Task: estimate the PW91 result for cubic WGe [P2_13].
Answer: DOS within ~0.4 eV of E_F 0.601 states/eV per atom

Task: estimate the DFT-LDA result for trigonal HfZr2N3 [P-3m1].
Answer: DOS within ~0.4 eV of E_F 0.303 states/eV per atom

Q: What does GGA-PBEsol give for Cu substituting for Al in MnAl [Pm-3m] (1 in 16)?
A: The DOS within ~0.4 eV of E_F is 0.889 states/eV per atom, the spin polarisation in the vicinity of the Fermi level is -68.20 %, the cell spin magnetic moment is 31.26 μB and the maximum local spin moment is 2.074 μB.

Q: What does GGA-PBEsol give for a neutral missing cobalt atom (site 3 of 3) in tetragonal Fe4RhCo3 [P4/mmm] (32 atoms/cell)?
A: The DOS within ~0.4 eV of E_F is 0.784 states/eV per atom, the spin polarisation in the vicinity of the Fermi level is -50.83 %, the cell spin magnetic moment is 67.95 μB and the maximum local spin moment is 2.864 μB.